We ran transition-state theory on r2SCAN+rVV10 on the reaction C3H7O* → C3H6O + H* at a full inhibitor layer of isopropanol (bound by iPrOH → C3H7O* + ½ H2; 3.8 per nm²) on clean Ru(0001) (1.57 nm² surface unit cell) (remark: this method missed its lab check on layers' densities and losses; a higher saddle may lie on the way; the loss may only thin the layer) and found that its log10 of the net rate per site in s⁻¹, ignoring competing reactions (150 °C) is 4.2, its log10 of the net rate per site in s⁻¹, ignoring competing reactions (250 °C) is 5.9, its log10 of the net rate per site in s⁻¹, ignoring competing reactions (350 °C) is 7.1 and its log10 of the net rate per site in s⁻¹, ignoring competing reactions (450 °C) is 8.0.

When the reaction O-[C4H12NSi]* + HfCl4 → O-HfCl3* + [C4H12NSi]Cl at a full inhibitor layer of bis(dimethylamino)dimethylsilane (bound by SiMe2(NMe2)2 + H* → SiC4H12N* + C2H7N; 1.8 per nm²), less one molecule per cell, on non-crystalline Al₂O₃ with 7.2 surface OH groups per square nanometer (1.11 nm² surface unit cell, gas-phase pressure of 10 Pa) is calculated with transition-state theory on ωB97M-V//r2SCAN+rVV10 (remark: not checked against measurements; an unconfirmed saddle; one patch of a glass that a learned potential made; the slab has a lower form; with estimated vibrations), the log10 of the net rate per site in s⁻¹, ignoring competing reactions (150 °C) is -19.8, the log10 of the net rate per site in s⁻¹, ignoring competing reactions (250 °C) is -13.6 and the log10 of the net rate per site in s⁻¹, ignoring competing reactions (350 °C) is -9.3.

We ran transition-state theory on r2SCAN+rVV10 on the reaction HfCl4 → HfCl3* + Cl* at a full inhibitor layer of acetic acid (bound by AcOH → C2H3O2* + ½ H2; 6.7 per nm²) on clean Cu(111) (1.48 nm² surface unit cell, gas-phase pressure of 10 Pa) (remark: not checked against measurements; from a constrained structure, not a true saddle; the inhibitors move aside, over an unknown barrier; the top may be a constrained point on the way into the layer; with estimated vibrations) and found that its log10 of the net rate per site in s⁻¹, ignoring competing reactions (150 °C) is 4.2, its log10 of the net rate per site in s⁻¹, ignoring competing reactions (250 °C) is 4.1 and its log10 of the net rate per site in s⁻¹, ignoring competing reactions (350 °C) is 4.0.

We ran transition-state theory on rev-vdW-DF2//r2SCAN+rVV10 on the reaction O-H* + MoO2Cl2 → O-MoO2Cl* + HCl at a full inhibitor layer of trimethoxy(phenyl)silane (bound by SiPh(OMe)3 + H* → SiC8H11O2* + CH4O; 2.1 per nm²) on amorphous SiO2 with 4.1 OH per nm² (1.45 nm² cell, gas at 10 Pa) (remark: not checked against measurements; one patch of a glass that a learned potential made; the slab has a lower form; with estimated vibrations) and found that its log10 of the net rate per site in s⁻¹, ignoring competing reactions (250 °C) is -1.2, its log10 of the net rate per site in s⁻¹, ignoring competing reactions (400 °C) is -1.2 and its log10 of the net rate per site in s⁻¹, ignoring competing reactions (550 °C) is -1.1.

When the reaction N-H* + AlMe2(OiPr) → N-AlMe(OiPr)* + CH4 (AlMe2(OiPr) = isopropoxodimethylaluminium) on amorphous Si₃N₄ with surface densities of 4.3 NH₂ and 4.3 NH per nm² (1.16 nm² surface unit cell, gas-phase pressure of 10 Pa) is calculated with transition-state theory on rev-vdW-DF2//r2SCAN+rVV10 (remark: this method missed its lab check on sticking probabilities; its edge-sharing tetrahedra may be unusually reactive; one patch of a glass that a learned potential made; the slab has a lower form; with estimated vibrations), the log10 of the net rate per site in s⁻¹, ignoring competing reactions (150 °C) is -1.3, the log10 of the net rate per site in s⁻¹, ignoring competing reactions (250 °C) is 1.1, the log10 of the net rate per site in s⁻¹, ignoring competing reactions (350 °C) is 0.6 and the log10 of the net rate per site in s⁻¹, ignoring competing reactions (450 °C) is 0.1.

When the reaction O-H* + HfCl4 → O-HfCl3* + HCl at a full inhibitor layer of 2,2,6,6-tetramethyl-3,5-heptanedione (enol) (bound by Hthd + OH* → C11H19O2* + H2O; 1.7 per nm²), less one molecule per cell, on non-crystalline HfO₂ with 6.7 surface OH groups per square nanometer (1.19 nm² surface unit cell, gas-phase pressure of 10 Pa) is calculated with transition-state theory on HSE06-D3(BJ)//r2SCAN+rVV10 (remark: not checked against measurements; an unconfirmed saddle; one patch of a glass that a learned potential made; with estimated vibrations), the log10 of the net rate per site in s⁻¹, ignoring competing reactions (150 °C) is 0.9, the log10 of the net rate per site in s⁻¹, ignoring competing reactions (250 °C) is 3.7 and the log10 of the net rate per site in s⁻¹, ignoring competing reactions (350 °C) is 4.1.

When the reaction [C4H9S]* + Mo(C6H6)2 → [C4H9S]Mo(C6H6)* + C6H6 at a full inhibitor layer of butanethiol (bound by BuSH → C4H9S* + ½ H2; 5.6 per nm²), less one molecule per cell, on bare TiN(100) slab (1.78 nm² surface unit cell, gas-phase pressure of 10 Pa) is calculated with transition-state theory on optB88-vdW//r2SCAN+rVV10 (remark: not checked against measurements; a structure isn't fully relaxed; from a constrained structure, not a true saddle; other bonds change too; the reference layer relaxed to a lower form; with estimated vibrations), the log10 of the net rate per site in s⁻¹, ignoring competing reactions (150 °C) is -33.9, the log10 of the net rate per site in s⁻¹, ignoring competing reactions (250 °C) is -27.5 and the log10 of the net rate per site in s⁻¹, ignoring competing reactions (350 °C) is -23.1.

We ran transition-state theory on HSE06-D3(BJ)//r2SCAN+rVV10 on the reaction BuSH → SBu* + H* (by S-H scission, opening one of the surface's Si-Si bonds; BuSH = butanethiol) on Si(100)-(2×1):Cl with one Cl per dimer atom (1.18 nm² surface unit cell, gas-phase pressure of 10 Pa) (remark: r2SCAN+rVV10 missed its lab check on sticking probabilities; the product can fall back, so it assumes a further step that takes 1 s; with estimated vibrations) and found that its log10 of the net rate per site in s⁻¹, ignoring competing reactions (150 °C) is -15.2, its log10 of the net rate per site in s⁻¹, ignoring competing reactions (250 °C) is -14.6, its log10 of the net rate per site in s⁻¹, ignoring competing reactions (350 °C) is -14.6 and its log10 of the net rate per site in s⁻¹, ignoring competing reactions (450 °C) is -14.6.

When the reaction hexyne → C6H9* + H* (by C-H scission; hexyne = 3-hexyne) on clean W(110) (1.13 nm² surface unit cell, gas-phase pressure of 10 Pa) is calculated with transition-state theory on rev-vdW-DF2//r2SCAN+rVV10 (remark: this method missed its lab check on sticking probabilities; assumes that the H is carried off), the log10 of the net rate per site in s⁻¹, ignoring competing reactions (150 °C) is 4.5, the log10 of the net rate per site in s⁻¹, ignoring competing reactions (250 °C) is 4.4, the log10 of the net rate per site in s⁻¹, ignoring competing reactions (350 °C) is 4.4 and the log10 of the net rate per site in s⁻¹, ignoring competing reactions (450 °C) is 4.3.

When the reaction [C6H6N]* + HfCl4 → Cl* + [C6H6N]HfCl3 at a full inhibitor layer of aniline (bound by aniline + OH* → C6H6N* + H2O; 4.2 per nm²) on Cu₂O(100) with 5.6 bridging OH per 100 Å² (model for the native oxide on copper) (1.43 nm² surface unit cell, gas-phase pressure of 10 Pa) is calculated with transition-state theory on r2SCAN+rVV10 (remark: not checked against measurements; from a constrained structure, not a true saddle; in the adsorbed product the ligand only bridges to the surface; with estimated vibrations), the log10 of the net rate per site in s⁻¹, ignoring competing reactions (150 °C) is -11.2, the log10 of the net rate per site in s⁻¹, ignoring competing reactions (250 °C) is -9.1 and the log10 of the net rate per site in s⁻¹, ignoring competing reactions (350 °C) is -7.6.

When the reaction [C2H5O]* + Mo(cht)(CO)3 → [C2H5O]Mo(cht)(CO)2* + CO (Mo(cht)(CO)3 = tricarbonyl(cycloheptatriene)molybdenum) at a full inhibitor layer of ethanol (bound by EtOH → C2H5O* + ½ H2; 5.9 per nm²) on clean Mo(110) (1.54 nm² surface unit cell, gas-phase pressure of 10 Pa) is calculated with transition-state theory on rev-vdW-DF2//r2SCAN+rVV10 (remark: not checked against measurements; a spectator ligand has slipped on or left its metal; from a constrained structure, not a true saddle; the constraint may raise the top; with estimated vibrations), the log10 of the net rate per site in s⁻¹, ignoring competing reactions (150 °C) is -28.2, the log10 of the net rate per site in s⁻¹, ignoring competing reactions (250 °C) is -23.7 and the log10 of the net rate per site in s⁻¹, ignoring competing reactions (350 °C) is -20.6.

When the reaction MoOCl4 → MoOCl3* + Cl* on clean NiSi(010) facet (space group No. 62 in the Pnma setting, shortest lattice vector b) (1.13 nm² surface unit cell, gas-phase pressure of 10 Pa) is calculated with transition-state theory on r2SCAN+rVV10 (remark: this method missed its lab check on sticking probabilities; a structure isn't fully relaxed; the path was followed in a higher electronic state; the product can fall back, so it assumes a further step that takes 1 s; the slab has a lower form), the log10 of the net rate per site in s⁻¹, ignoring competing reactions (150 °C) is 2.9, the log10 of the net rate per site in s⁻¹, ignoring competing reactions (250 °C) is 2.4, the log10 of the net rate per site in s⁻¹, ignoring competing reactions (350 °C) is 2.0 and the log10 of the net rate per site in s⁻¹, ignoring competing reactions (450 °C) is 1.8.

We ran transition-state theory on HSE06-D3(BJ)//r2SCAN+rVV10 on the reaction O-H* + Ru(EtCp)2 → O-Ru(EtCp)* + EtCpH (Ru(EtCp)2 = bis(ethylcyclopentadienyl)ruthenium) at a full inhibitor layer of aniline (bound by aniline + OH* → C6H6N* + H2O; 3.6 per nm²), less one molecule per cell, on OH-covered wurtzite CoO(0001) (5.7 bridging OH/nm²) as a model for the native oxide on Co (1.40 nm² surface unit cell, gas-phase pressure of 10 Pa) (remark: not checked against measurements; the reference layer relaxed to a lower form; with estimated vibrations) and found that its log10 of the net rate per site in s⁻¹, ignoring competing reactions (150 °C) is -31.2, its log10 of the net rate per site in s⁻¹, ignoring competing reactions (250 °C) is -25.4 and its log10 of the net rate per site in s⁻¹, ignoring competing reactions (350 °C) is -21.5.

When the reaction O-H* + MoCl5 → O-MoCl4* + HCl at a full inhibitor layer of acetic acid (bound by AcOH + OH* → C2H3O2* + H2O; 3.9 per nm²), less one molecule per cell, on non-crystalline Ta₂O₅ with 4.7 surface OH groups per square nanometer (1.27 nm² surface unit cell, gas-phase pressure of 10 Pa) is calculated with transition-state theory on rev-vdW-DF2//r2SCAN+rVV10 (remark: not checked against measurements; one patch of a glass that a learned potential made; the slab has a lower form; with estimated vibrations), the log10 of the net rate per site in s⁻¹, ignoring competing reactions (250 °C) is 3.0, the log10 of the net rate per site in s⁻¹, ignoring competing reactions (400 °C) is 2.7 and the log10 of the net rate per site in s⁻¹, ignoring competing reactions (550 °C) is 2.2.